r2SCAN+rVV10 run on C2H2 adsorbed on hydroxylated monoclinic ZrO2(-111) with 4.5 × 10¹⁴ bridging OH per cm², coverage 0.75 per nm², intact (remark: a bond of the surface opens; some Bader basins are ill defined) finished: net atoms-in-molecules (Bader) charge on the adsorbate = -0.05 e
r2SCAN+rVV10 run on a-SiCN:H with 39 at.% H (modeled as Si36N22C28H54), reaction Si-N + CH3OH → Si-OCH3 + H-N of one molecule with one Si-N bond, at one 1.77 Å bond picked for a low transition state, with the attacked Si bonded to 2 N and 2 C, and the leaving N to 1 H and 2 Si at angles of 116° and 118° to the bond, before the molecule comes (remark: the glass is a bond-switching model) finished: Bader charge on the attacked Si atom = 2.87 e, net Bader charge on the departing N = -1.93 e
HSE06 run on ordered Hf0.5Zr0.5O2 in Pc, monoclinic, Pt at the Hf position (Pt_Hf), net spin 0 μB at charge -2 and 1 μB at charge -3, in a metastable form at charge -3 (remark: one charge is never the lowest (negative U); the host also self-traps holes; such barriers missed their lab check, and real ones can be far lower) finished: classical activation energy for hole capture at charge -3, from the CC diagram = 2.34 eV, Marcus barrier for hole capture in charge state -3 = 2.11 eV
PBEsol run on anatase cell of 8 TiO2 units in which scandium replaces 2 of the titanium atoms and chlorine replaces 2 of the oxygen atoms, lowest arrangement found, stress-free, space group P1, the ideal anatase cell's axes a ≤ b (remark: not checked against measurements) finished: unit-cell edge length a = 3.757 Å, b-axis lattice constant = 3.831 Å, c lattice parameter = 12.236 Å, cell volume per formula unit = 43.68 Å3, maximum deviation of the cell angles from 90° = 7.1 deg
r2SCAN run on β-Ga2O3 in C2/m, monoclinic, W at the Ga position (W_Ga), on the 4i site with 6 O neighbours at a mean 2.00 Å finished: nearest-neighbor W-O distance (charge state 0) = 2.08 Å, off-center displacement of W (charge state 0) = 0.03 Å
PBEsol run on polar orthorhombic (Pca21) Hf0.5Zr0.5O2 with Y on 12.5% of the cation sites, Ti on 6.25% of the cation sites and compensating vacancies on 3.12% of the O sites, stress-free, one quasi-random Hf13Zr13Y4Ti2O62 cell, lowest unconstrained path found for polarization reversal in 32 formula units (remark: not checked against measurements) finished: ΔEsw (switching barrier) = 53.3 meV per formula unit
PBEsol run on polar orthorhombic (Pca21) Hf0.5Zr0.5O2 with Er on 6.25% of the cation sites and compensating vacancies on 1.56% of the O sites, (111) film at +2% biaxial strain, one quasi-random Hf15Zr15Er2O63 cell (remark: not checked against measurements) finished: unit-cell edge length a = 5.291 Å, b lattice parameter = 5.092 Å, c-axis lattice constant = 5.117 Å
LAK on r2SCAN geometries run on underdense amorphous InGaZnO4 of density 5.53 g/cm³, O atom (bonded to 2 In and 1 Ga; to 3 In and 1 Ga without the defect; 2.71 Å from the defect) at an O vacancy holding one H (charge -1; as H on metal; the missing O was bonded to 3 In and 1 Ga; nearest metals Ga at 1.9 Å, In at 2.6 Å, In at 2.7 Å, In at 3.1 Å and Ga at 3.2 Å) (remark: such values missed their lab check; a learned potential made the glass; metals trap two of the electrons, and in HSE06 such forms are almost never as stable as charge +1; includes a lasting rearrangement of the glass) finished: ¹⁷O C_Q = 5.02 MHz
harmonic transition-state theory on optB88-vdW//rev-vdW-DF2 run on the reaction Ru(dmbd)(CO)3* → Ru(CO)3* + dmbd* on Ru(0001), dmbd: 2,3-dimethylbutadiene (remark: the same calculation in rev-vdW-DF2 missed its lab check on barriers; a ligand is bound by another atom than usual; the path may rise further; only an estimate, as no saddle converged) finished: log₁₀ of the forward rate constant kf (s⁻¹) at 200 °C = -0.1, log₁₀ of the forward rate constant kf (s⁻¹) at 300 °C = 2.3, log₁₀ of the forward rate constant kf (s⁻¹) at 400 °C = 4.0
r2SCAN run on amorphous In-Ga oxide (In:Ga = 3:1), O atom (bonded to 2 In and 1 Ga; 3.15 Å from the defect) at an O vacancy (charge 0; the missing O was bonded to 2 In and 1 Ga; nearest metals Ga at 1.6 Å, In at 2.0 Å, In at 2.2 Å, Ga at 3.0 Å and In at 3.5 Å) (remark: such values missed their lab check; a learned potential made the glass; the sign means little, as η is near 1) finished: ¹⁷O C_Q = 4.58 MHz, quadrupolar asymmetry = 0.95
CCSD(T)//ωB97X-D3(BJ) run on ionizing electron–CF3CHFCHF2 collision producing CF3CHF + CHF2⁺ + 2e in the gas phase, parent molecule: 1,1,1,2,3,3-hexafluoropropane finished: 0 K thermochemical threshold energy = 12.62 eV
r2SCAN+rVV10 run on CHF3(ads) on a-SiO2, Si-CH3 site density 4.1 /nm², coverage 0.69 per nm², intact (remark: one small patch, and a learned potential made the glass) finished: net atoms-in-molecules (Bader) charge on the adsorbate = -0.02 e, adsorbate-induced shift of the vacuum level = 0.16 eV